Calculated properties

Q: What does G₀W₀@r2SCAN give for hexagonal K$_3$P (P6$_3$/mmc, No. 194) (start: r²SCAN)?
A: The lowest direct r2SCAN+G0W0 bandgap is 1.16 eV and the smallest vertical gap minus band gap by single-shot GW on r2SCAN orbitals is 0.06 eV.

Task: estimate the HSE06 hybrid DFT result for kotoite-type Ni$_3$(BO$_3$)$_2$.
Answer: calculated VBM–CBM gap 4.89 eV

Task: estimate the r2SCAN+rVV10 result for triclinic Ag$_2$TeS$_3$ (P-1, No. 2).
Answer: calculated VBM–CBM gap 1.00 eV

Q: What does a learned potential, which relaxed it where DFT didn't give for TiBeC (P63/mmc)?
A: The volume after relaxation with a machine-learning potential only is 8.58 Å3/atom, the MLIP formation energy of the MLIP-relaxed structure is -0.600 eV/atom and the distance to the convex hull for the structure optimised solely with a machine-learnt potential is 35 meV/atom.

Task: estimate the r2SCAN meta-GGA result for tetragonal YRu$_2$B$_2$C (I4/mmm, No. 139) (without spin polarization).
Answer: density ρ 7.29 g/cm³, cohesive energy E$_c$ 6.49 eV/atom and density of states at the Fermi energy 0.719 per eV per atom

Task: estimate the HSE06+D3 result for monoclinic Na$_4$BiO$_4$Cl (C2/m, No. 12).
Answer: calculated E$_g$^dir 3.17 eV, density ρ 4.72 g/cm³ and formation energy with respect to competing phases 66 meV/atom

Task: estimate the HSE06 hybrid DFT result for orthorhombic K$_2$Ag$_2$ZrTe$_4$ (C222, No. 21).
Answer: calculated E$_g$^dir 2.04 eV, density ρ 4.77 g/cm³ and formation energy with respect to competing phases 1 meV/atom

Task: estimate the r2SCAN meta-GGA result for double perovskite Sr$_2$MgOsO$_6$.
Answer: energy liberated on incorporation of CO$_2$ 1.26 eV per molecule and CO$_2$ uptake by weight in the first reaction step 18.1 %

Q: What does r2SCANh give for olivine-type Ca$_2$SiS$_4$?
A: The ΔE$_f$ is -1.80 eV/atom.

Q: What does r2SCAN meta-GGA give for tetragonal NaAlSe$_2$ (I-42d, No. 122)?
A: The density ρ is 3.30 g/cm³ and the cohesive energy E$_c$ is 3.66 eV/atom.

Task: estimate the r2SCAN meta-GGA result for orthorhombic U$_2$BN$_2$ (Cmcm, No. 63).
Answer: ΔE$_f$ -1.32 eV/atom

Q: What does r2SCAN+rVV10, harmonic give for cubic PI$_3$ (P2$_1$3, No. 198)?
A: The r2SCAN-calculated lowest optical vibrational frequency at Γ (minus sign for imaginary modes) is 24 cm-1, the highest Γ-point phonon frequency without LO-TO splitting (r2SCAN) is 311 cm-1, the DFT (r2SCAN) frequency of the lowest-lying period-doubling lattice mode (imaginary taken as negative) is 15 cm-1, the largest-magnitude imaginary frequency in the r2SCAN phonon spectrum (shown as negative, 0 if none) is 0 cm-1, the highest r2SCAN phonon frequency is 320 cm-1 and the average phonon frequency (r2SCAN) is 117 cm-1.

Task: estimate the GW (G₀W₀@r2SCAN) result for tetragonal YOBr (P4/nmm, No. 129).
Answer: calculated VBM–CBM gap 6.71 eV

Q: What does r2SCANh give for chalcopyrite CuBS$_2$?
A: The net magnetization is 0.00 μB per atom.

Task: estimate the r2SCAN meta-GGA result for A15 Ta$_3$Au.
Answer: ΔE$_f$ -0.06 eV/atom

Task: estimate the r2SCAN meta-GGA result for cubic Mn$_2$HgPo$_4$ (Fd-3m, No. 227).
Answer: ΔE$_f$ -0.18 eV/atom

Q: What does r2SCAN+rVV10 give for monoclinic I4 Mn1 Pb1 (P2/m, no. 10)?
A: The atomic volume is 37.9 Å3/atom.

Q: What does r2SCAN+U give for rhombohedral LiBe$_2$CrO$_4$ (R3m, No. 160)?
A: The net magnetization is 0.00 μB per atom.

Task: estimate the r2SCAN+rVV10 result for In(OH)2F·H2O (P-1).
Answer: density ρ 3.60 g/cm³, formation energy with respect to competing phases 32 meV/atom and cohesive energy E$_c$ 3.86 eV/atom

Task: estimate the r2SCAN+U+rVV10 result for CrCl3 (P63/mcm).
Answer: density ρ 2.81 g/cm³ and formation energy with respect to competing phases 47 meV/atom
When CrCl3 (hexagonal) is measured, the density is 2.87 g/cm³ (298 K).

Q: What does DD-r2SCANH with spin-orbit coupling give for Cu3ScS3 (P-31m)?
A: The calculated VBM–CBM gap is 1.94 eV.
Experiment gives Cu3ScS3 (trigonal, P-3) a band gap of 1.86 eV (thermal gap from conductivity).

Task: estimate the DFT (PBE) result for tetragonal BaNi$_2$S$_2$ (I4/mmm, No. 139).
Answer: net magnetization 0.00 μB per atom

Task: estimate the DFT (PBE) result for cubic B1 Er1 Ir3 (Pm-3m, no. 221).
Answer: ΔE$_f$ -0.67 eV/atom

Task: estimate the r2SCAN+U result for rhombohedral Cr1 Mo2 O6 V1 (R3, no. 146) (remark: the magnetic order is undecided).
Answer: largest atom-resolved magnetic moment 2.46 μB, μ_0M_s 0.00 T and energy advantage of parallel spin alignment over the best alternative arrangement -153 meV per magnetic atom